{"compound": "GaCu", "space_group": "P3m1, No. 156", "method": "PBEsol", "ΔH_f [eV per atom]": 0.04}
{"compound": "InGaNAs", "space_group": "R3m, No. 160", "method": "PET-OMat-S (machine-learned potential)", "remark": "without LO-TO splitting", "highest optical phonon frequency at Γ [cm^-1]": 487}
{"compound": "TiWN", "space_group": "P4/nmm, No. 129", "method": "PBEsol", "ΔH_f [eV per atom]": -0.41}
{"compound": "Hf2Au", "space_group": "I4/mmm, No. 139", "method": "r2SCAN", "ΔH_f [eV per atom]": -0.46}
{"compound": "CaMg2As2", "space_group": "P-3m1, No. 164", "system": "P = 4 GPa", "method": "PBEsol", "(V − V_0)/V_0 [%]": -6.383}
{"compound": "SrMgSi", "space_group": "P-6m2, No. 187", "system": "in the SrAlSi lattice", "method": "r2SCAN", "resistivity–mean free path product in the basal plane [10⁻¹⁶ Ω m²]": 40.26, "out-of-plane (c-axis) ρλ product [10⁻¹⁶ Ω m²]": 70.60}
{"compound": "TiAl3-type TaGa3", "method": "PBEsol", "crystal density [g/cc]": 10.52, "mean nearest-neighbour distance [Å]": 2.671, "unit-cell parameter a [Å]": 3.777, "unit cell dimension c [Å]": 8.633, "average Ga-site bond length (12 nearest neighbors) [Å]": 2.802, "lab value": "a = 3.796, c = 8.704 Å (D022)"}
{"compound": "lithium fluoride", "system": "P = 12 GPa", "method": "PBEsol", "unit-cell parameter a [Å]": 3.835, "crystal density [g/cc]": 3.055, "mean nearest-neighbour distance [Å]": 1.917, "minimum distance from Li to its nearest neighbors [Å]": 1.917, "longest Li bond length in the first coordination shell [Å]": 1.917, "(V − V_0)/V_0 [%]": -11.78, "lab value": "LiF (Fm-3m) at ambient pressure: a = 4.02 Å; LiF (halite type, Fm-3m) at ambient pressure: density = 2.638 g/cm³ (X-ray density)"}